First-principles data

## ZrMoWN<sub>3</sub> [Imm2]
PBEsol+DMFT results
largest lasting moment of a d shell in the paramagnet: 0.157 μB
largest instantaneous moment of a d shell: 1.687 μB
mass enhancement of the quasiparticles: 1.086

## NbMoSi [Pnma]
WC results
density of states within about 0.4 eV of the Fermi level: 0.690 states/eV per atom

## TiNb2Ru4Al [R-3m], R-3m order with 100% unlike pairs
SG4 results
density of states within about 0.4 eV of the Fermi level: 0.592 states/eV per atom

## CdHg<sub>5</sub>S<sub>2</sub>Se<sub>4</sub> [P1]
PET-MAD-S 1.6 (machine-learned potential) results
volume: 28.4 Å³/atom

## W2MoCo3 [Pmm2], at 3 GPa
DFT (PBEsol) results
density of states within about 0.2 eV of the Fermi level: 1.116 states/eV per atom

## CoAgSn2 [P-3m1]
DFT (PBEsol) results
lowest optical phonon at the zone centre (negative if imaginary): 112.8 cm⁻¹

## TiGaBr6 [R-3]
DFT (PBEsol) results
calculated band gap: 0.00 eV

## LaNb<sub>2</sub>Al<sub>4</sub> [I4/mmm]
DFT (PBEsol) results
bulk modulus: 108 GPa

## PbHgZnTe3 [I4mm], at 1 GPa
r2SCAN meta-GGA results
density of states within about 0.2 eV of the Fermi level: 0.463 states/eV per atom

## IrNbO6Sr2 [Fm-3m, cubic]
HLE17 results
remark: doubtful
mean electron mass: 0.39 m_e

## Sc<sub>3</sub>Pb<sub>7</sub> [Cmmm], on the lattice of Gd3Pb7
r2SCAN meta-GGA results
density of states within about 0.2 eV of the Fermi level: 0.573 states/eV per atom

## Y<sub>4</sub>AuZn [P4/mmm], +1.2% biaxial strain in the (001) plane
MACE-MPA-0 (machine-learned potential) results
volume: 27.2 Å³/atom